DFT results

Within PBEsol ΔSCF on r²SCAN+rVV10 geometries, an Al atom (bonded to 2 C and Cl, and to F of the surface) of intact adsorbed AlMe2Cl on (0001) surface of AlN with three fluorine atoms for every four outermost aluminum atoms (adsorption density 1.00 nm⁻²) (remark: its lab check passed, but had no case like this; the slab has an unscreened polarization field; the slab's own field lowers the top's lines by roughly 0.55 eV against the substrate's; its calibration, in a metal, may not carry over; at best metastable, as a reacted form is lower; a bond of the surface opens) is found to have an Al 2p3/2 binding energy (referenced to the vacuum level of the adsorbate-free surface, calibrated to one measured line) of 80.97 eV.